DFT results

Crystal	Symmetry	System	Theory	Remark	Substitutional energy [eV]
ordered Ta0.5Nb0.5C	P-6m2, no. 187	Cl_C center (next to 3 Nb and 2 Ta), 1 of 16 replaced	GGA-PBE	doubtful: it includes the strain energy of another functional's geometry	3.14
SnGeSiN4	Imma, no. 74	Sb_Ge center, 1 of 4 replaced	r2SCAN meta-GGA	doubtful	2.79
SnSiC2	P3m1	Sb substituting for Si (site 1 of 2), 1 in 8	PET-OMat-S (machine-learned potential)	-	2.31
KMgScN2	P-4m2, no. 115	In_Mg center, 1 of 8 replaced	GGA-PBE	doubtful: it includes the strain energy of another functional's geometry	2.49
Ba2HF3	R3m, no. 160	O_F center (site 3 of 3), 1 of 12 replaced	GGA-PBEsol	-	3.96
MgPt2In3	R3m, no. 160	Cu_Pt center (next to 5 In and 3 Mg), 1 of 8 replaced	SevenNet-0 (machine-learned potential)	-	1.43
Al2NP	R-3m, no. 166	Ge_P center, 1 of 7 replaced	GGA-PBE	-	1.01
ordered In0.4Ga0.2Al0.4P	Cm, no. 8	Sb_P center (site 3 of 5), 1 of 15 replaced	PBEsol+D3	doubtful: it includes the strain energy of another functional's geometry	0.72
In5P3As2	Cm	Sb substituting for As (site 2 of 2), 1 in 6	GGA-PBEsol	-	0.48
Ta2Nb4C3	Cm	Hf substituting for Ta (site 2 of 2), 1 in 6	GGA-PBE	doubtful: it includes the strain energy of another functional's geometry	0.07
magnesium chromite	I41/amd, no. 141	Cl_O center, 1 of 16 replaced	r2SCAN+rVV10	doubtful: it includes the strain energy of another functional's geometry	4.72
ordered Mo0.5W0.5Se1.5Te0.5	P3m1, no. 156	As_Se center (site 4 of 6), 1 of 18 replaced	rev-vdW-DF2	doubtful: it includes the strain energy of another functional's geometry	1.41
ordered Cd0.25Zn0.75O	Cm, no. 8	Y_Zn center (site 5 of 6), 1 of 12 replaced	r2SCAN+rVV10	-	-4.22
BiSb2Te3	P3m1, no. 156	Cl_Te center (site 2 of 6), 1 of 18 replaced	PBE+D3(BJ)	-	-0.25
HfPtS2Se2	Pm, no. 6	Sb_Se center (next to 2 Hf and 1 Pt), 1 of 8 replaced	vdW-DF-C09	doubtful: it includes the strain energy of another functional's geometry	1.43
ordered Hf0.5Zr0.5N	P-6m2, no. 187	C_N center, 1 of 18 replaced	GGA-PBE	-	1.75